First-principles data

formula; space group; case; method; work function φ [eV]
TiNb4Mo3; R-3m; (10-11) surface; GGA-PBEsol; 3.66